Q: What does r²SCAN give for Bi2PtS (space group R-3m)?
A: The spectral position of the reflectivity minimum is 740 nm and the reflectivity at the bottom of the spectral dip is 57 %.

Task: estimate the r²SCAN+rVV10 result for C3N (space group Cmmm).
Answer: spectral position of the reflectivity minimum 470 nm and reflectivity at the bottom of the spectral dip 15 %

Q: What does r²SCAN give for PtCa2Ge (space group P2_1/m)?
A: The spectral position of the reflectivity minimum is 440 nm and the reflectivity at the bottom of the spectral dip is 29 %.

Task: estimate the r²SCAN result for ReDy2C2 (space group Pnma).
Answer: spectral position of the reflectivity minimum 490 nm and reflectivity at the bottom of the spectral dip 40 %

Q: What does r²SCAN give for IrRuBaP2 (space group I-4m2)?
A: The spectral position of the reflectivity minimum is 460 nm and the reflectivity at the bottom of the spectral dip is 34 %.

Q: What does r²SCAN give for SnPtCa (space group Pnma)?
A: The spectral position of the reflectivity minimum is 520 nm and the reflectivity at the bottom of the spectral dip is 36 %.

Q: What does r²SCAN+rVV10 give for ZnCaSb2 (space group I4/mmm)?
A: The spectral position of the reflectivity minimum is 660 nm and the reflectivity at the bottom of the spectral dip is 28 %.

Task: estimate the r²SCAN result for RhNiVNb (space group Pmmm).
Answer: spectral position of the reflectivity minimum 400 nm and reflectivity at the bottom of the spectral dip 56 %

Q: What does r²SCAN give for Ti6IrGa (space group Pm-3)?
A: The spectral position of the reflectivity minimum is 400 nm and the reflectivity at the bottom of the spectral dip is 46 %.

Q: What does r²SCAN give for NbHfCN (space group R3m)?
A: The spectral position of the reflectivity minimum is 420 nm and the reflectivity at the bottom of the spectral dip is 26 %.

Q: What does r²SCAN give for Al4NiY2Ge2 (space group I4/mmm)?
A: The spectral position of the reflectivity minimum is 560 nm and the reflectivity at the bottom of the spectral dip is 46 %.

Q: What does r²SCAN+rVV10 give for TaSe5 (space group Cmcm)?
A: The spectral position of the reflectivity minimum is 410 nm and the reflectivity at the bottom of the spectral dip is 27 %.

Task: estimate the r²SCAN result for TiGe (space group Pnma).
Answer: spectral position of the reflectivity minimum 420 nm and reflectivity at the bottom of the spectral dip 39 %

Task: estimate the r²SCAN result for Y3CaSe4 (space group I4/mmm).
Answer: spectral position of the reflectivity minimum 440 nm and reflectivity at the bottom of the spectral dip 6 %

Task: estimate the r²SCAN+rVV10 result for La4RhPtTe2 (space group P2/m).
Answer: spectral position of the reflectivity minimum 660 nm and reflectivity at the bottom of the spectral dip 26 %

Q: What does r²SCAN give for Al2Ga3Hf (space group Cmmm)?
A: The spectral position of the reflectivity minimum is 550 nm and the reflectivity at the bottom of the spectral dip is 63 %.

Task: estimate the r²SCAN result for Heusler InPd2Dy.
Answer: spectral position of the reflectivity minimum 460 nm and reflectivity at the bottom of the spectral dip 20 %

Task: estimate the r²SCAN result for Y2MgGeC (space group P4/mmm).
Answer: spectral position of the reflectivity minimum 400 nm and reflectivity at the bottom of the spectral dip 42 %

Q: What does r²SCAN give for TaSrO3 (space group Pnma)?
A: The spectral position of the reflectivity minimum is 420 nm and the reflectivity at the bottom of the spectral dip is 2 %.

Q: What does r²SCAN give for C1b PtMnSb?
A: The spectral position of the reflectivity minimum is 720 nm and the reflectivity at the bottom of the spectral dip is 20 %.

Q: What does r²SCAN give for GaNi2Ca2C (space group Immm)?
A: The spectral position of the reflectivity minimum is 450 nm and the reflectivity at the bottom of the spectral dip is 42 %.

Task: estimate the r²SCAN result for AgYSi2 (space group Cmcm).
Answer: spectral position of the reflectivity minimum 480 nm and reflectivity at the bottom of the spectral dip 49 %

Q: What does r²SCAN give for Al3Ir4Ti (space group I4/mmm)?
A: The spectral position of the reflectivity minimum is 480 nm and the reflectivity at the bottom of the spectral dip is 46 %.

Task: estimate the r²SCAN result for LaScPt (space group P4/nmm).
Answer: spectral position of the reflectivity minimum 420 nm and reflectivity at the bottom of the spectral dip 35 %

Task: estimate the r²SCAN result for Al12Ir6Ca (space group R-3m).
Answer: spectral position of the reflectivity minimum 690 nm and reflectivity at the bottom of the spectral dip 34 %

Task: estimate the r²SCAN result for TiTaMoCo (space group F-43m).
Answer: spectral position of the reflectivity minimum 630 nm and reflectivity at the bottom of the spectral dip 57 %

Task: estimate the r²SCAN result for Ag2IrLa5 (space group Pbam).
Answer: spectral position of the reflectivity minimum 440 nm and reflectivity at the bottom of the spectral dip 37 %

Task: estimate the r²SCAN result for Cu2As (space group P4/nmm).
Answer: spectral position of the reflectivity minimum 570 nm and reflectivity at the bottom of the spectral dip 24 %

Q: What does r²SCAN give for GaPdIr2Sc4 (space group R-3m)?
A: The spectral position of the reflectivity minimum is 430 nm and the reflectivity at the bottom of the spectral dip is 32 %.

Task: estimate the r²SCAN result for Ga2PtNb (space group P4/mmm).
Answer: spectral position of the reflectivity minimum 400 nm and reflectivity at the bottom of the spectral dip 45 %

Task: estimate the r²SCAN result for GaZn4Sr2Si3 (space group P-4m2).
Answer: spectral position of the reflectivity minimum 720 nm and reflectivity at the bottom of the spectral dip 41 %

Task: estimate the r²SCAN result for Nb6ZnS8 (space group P-3).
Answer: spectral position of the reflectivity minimum 660 nm and reflectivity at the bottom of the spectral dip 39 %